{"formula": "low-density amorphous InGaZnO₄ (5.53 g/cm³)", "case": "O atom (bonded to 2 In, 1 Ga and 1 Zn; 2.86 Å from the defect) at an O vacancy holding one H (charge +1; as H on metal; the missing O was bonded to 1 In, 1 Ga and 1 Zn; nearest metals Zn at 1.9 Å, In at 2.1 Å, Ga at 2.7 Å, Zn at 3.4 Å and Zn at 3.4 Å)", "xc": "DFT (r2SCAN)", "remark": "not checked against measurements; a learned potential made the glass; includes a lasting rearrangement of the glass; without the cell's charged background, about 0.2 eV higher per unit of positive charge; with the core hole its sign may differ", "O 1s XPS binding energy shift (initial-state approximation) referenced to the mean of all O sites in the defect-free film [eV]": 0.29, "O 1s binding energy shift in the initial-state approximation, relative to the same atom without the defect [eV]": 0.01}